DFT results

crystal & space group & system & method & remark & result \\
\hline
monoclinic LaIn$_{2}$BiTe$_{3}$S & Pm, monoclinic & - & PET-OMat-S (machine-learned potential) & - & modulus of rigidity (Hill average) 10.27 GPa; Young's modulus (Voigt–Reuss–Hill average) 26.19 GPa; maximum zone-centre phonon frequency ω$_{max}$ of the modelled cell 217.1 cm^-1; Poisson's ratio (Voigt–Reuss–Hill average) 0.275; isotropic aggregate V$_{P}$ 2.381 km s⁻¹; transverse sound velocity v$_{t}$ of the polycrystalline aggregate 1.327 km s⁻¹ \\
monoclinic CaLaAgTe$_{3}$ & P2$_{1}$/m, monoclinic & - & HISS+SOC & - & calculated direct gap E$_{g}$,dir 1.532 eV \\
chalcopyrite MgGeAs$_{2}$ & - & - & DFT (r2SCAN) & without LO-TO splitting & maximum zone-center phonon frequency (no LO-TO splitting) 293 cm^-1 \\
cubic ZrAuAl & F-43m, cubic & - & PET-OMat-S (machine-learned potential) & - & isotropic aggregate V$_{P}$ 4.627 km s⁻¹; transverse sound velocity v$_{t}$ of the polycrystalline aggregate 2.397 km s⁻¹; θ$_{D}$ from elastic constants 289.1 K \\
Ga4PAs2Sb & I-4 & - & DFT-PBEsol & - & single-crystal elastic constant C13 47.87 GPa; single-crystal elastic constant C33 105.9 GPa; single-crystal elastic constant C44 52.36 GPa; Poisson's ratio (Voigt–Reuss–Hill average) 0.244; estimated Vickers hardness (empirical correlation) 6.262 GPa; isotropic aggregate V$_{P}$ 4.866 km s⁻¹ \\
MgGa2GeN4 & I-42m & -0.5% uniaxial strain along [001] & RS-DDH & - & calculated bandgap energy 3.72 eV \\
CdZn3O4 & R3m & - & hybrid DFT (HSE06) & without LO-TO splitting & maximum zone-center phonon frequency (no LO-TO splitting) 591 cm^-1 \\
Ta3NbAsBi3 & Cm, monoclinic & - & optB88-vdW & doubtful: it includes the strain energy of another functional's geometry & E$_{form}$ 0.32 eV/atom \\
orthorhombic CdHg$_{2}$Te$_{3}$ & Cmc2$_{1}$, orthorhombic & - & hybrid DFT (HSE06) & - & E$_{form}$ -0.37 eV/atom \\
trigonal Hf$_{2}$C & P-3m1, trigonal & - & hybrid DFT (HSE06) & - & D(E) averaged from about 0.2 eV below to about 0.2 eV above E$_{F}$ 0.493 states/eV per atom; mean Fermi speed 4.287 10⁵ m/s \\
CaInO2Br & C2/m & - & DFT-PBEsol & - & softest optical mode frequency at q = 0 (negative if unstable) 54.79 cm^-1; average ε$_{∞}$ 3.951; directionally averaged long-wavelength refractive index 1.988 \\
CaAg3Ga2 & Cmmm & - & DFT (r2SCAN) & - & D(E) averaged from about 0.4 eV below to about 0.4 eV above E$_{F}$ 0.335 states/eV per atom \\